DFT results

| compound | symmetry | functional | result |
|---|---|---|---|
| VFe₂Pb₃ | #65 | r2SCAN | crystallographic density Dx 10.33 g/cc; nearest-neighbor distance averaged over all atoms 2.762 angstrom; unit-cell parameter a 5.454 angstrom; unit-cell parameter b 9.905 angstrom; unit cell dimension c 4.666 angstrom; average nearest-neighbor distance around Pb (CN = 6) 2.822 angstrom |
| Lu₄Sc₂Zn₅Si | #8 | r2SCAN | crystallographic density Dx 7.991 g/cc; nearest-neighbor distance averaged over all atoms 2.895 angstrom; unit-cell parameter a 14.52 angstrom; unit-cell parameter b 4.814 angstrom; unit cell dimension c 6.808 angstrom; β (conventional cell) 90.06 deg |
| Ga₄Al₃N₇ | #44 | r2SCAN | crystallographic density Dx 4.945 g/cc; nearest-neighbor distance averaged over all atoms 1.903 angstrom; unit-cell parameter a 3.144 angstrom; unit-cell parameter b 22.01 angstrom; unit cell dimension c 4.442 angstrom; average nearest-neighbor distance around Ga (CN = 4) 1.951 angstrom |
| Cd₂SnPbP₃Sb | #1 | r2SCAN | crystallographic density Dx 5.590 g/cc; nearest-neighbor distance averaged over all atoms 2.591 angstrom; unit-cell parameter a 6.098 angstrom; unit-cell parameter b 6.159 angstrom; unit cell dimension c 7.418 angstrom; average nearest-neighbor distance around Sn (CN = 4) 2.604 angstrom |